First-principles data

compound & system & theory & vertical position of In above the clean surface's outermost atoms [angstrom] & off-site displacement of In [angstrom] & shortest In–Si distance [angstrom] & shortest In–Ti distance [angstrom] & partial charge on In from Bader analysis [e] & maximum host-atom displacement [angstrom] \\
\hline
In substituting for one Ti atom 0.6 Å beneath the Si/Ti-terminated (131) surface of C54 TiSi2 & c > b > a cell setting, In does not stay on the site when relaxed & rev-vdW-DF2 & -0.03 & 1.19 & 2.72 & 3.27 & 0.33 & 1.19 \\